an adatom of Cs on free-standing monolayer 2H-MoS2 was studied in HSE06 (remark: a shallow level, mostly set by the cell's size; depends on the cell's size; such values missed their lab check), where its donor level (+/0) above Ev equals 1.78 eV, its donor ionization energy (+/0) equals 0.44 eV and its vacuum-referenced (+1/0) charge transition level equals -4.59 eV.
free-standing GeO₂(110) (α-PbO₂-type parent phase, Pbcn, No. 60, thickness of 8 cation layers) (4.3 x 5.3 x 4.8 Å reference cell for hkl, uncovered surfaces) was studied in r²SCAN+rVV10 (remark: not checked against measurements), where its surface energy per unit area (mean of both faces) equals 1.71 J/m2, its ΔE vs. bulk rutile (P42/mnm) equals 317.3 meV per cation, its ΔE_bulk of the parent crystal vs. rutile (P42/mnm) equals 99.7 meV per cation and its vacuum-level difference ΔE_vac between the two sides (absolute value) equals 0.00 eV.
Within RPBE at r²SCAN's lattice, the O–F complex (Oᵢ–F_C) in 4H-SiC (4H polytype, charge 0, Cs symmetry, local vibrational mode: the only one, an asymmetric Si-O-Si stretch) (remark: may lie within the host's longitudinal optical band) is found to have a harmonic vibrational frequency (96-site supercell, single k-point) of 985 cm-1.
an excess boron atom in a-TiSi (in one cell, at the most stable site, with nearby atoms Si 2.11, Si 2.15, Si 2.19, Ti 2.30, Ti 2.32, Si 2.37, Ti 2.39, Ti 2.47, Ti 2.77 Å away, without zero-point energy) was studied in PBEsol on rescaled r²SCAN geometries (remark: not checked against measurements; a learned potential made the glass), where its E_sol per atom at the most stable site, α-rhombohedral B reference equals -0.90 eV.